Ti2N (P42/mnm), Au on Ti's site, rich limits set by the pure elements or spontaneous vacancies, ignoring other compounds by PBEsol on r²SCAN geometries (remark: not checked against measurements) → solution energy (Ti-rich, Au from bulk Au) 4.04 eV, solution energy (N-rich, Au from bulk Au) 1.83 eV